Within r2SCAN+rVV10, AsFZr in No. 198 is found to have a volume of 17.8 Å³/atom. AsMn₄Po₂ in No. 139 was studied in r²SCAN, where its energy of formation equals -0.31 eV/atom.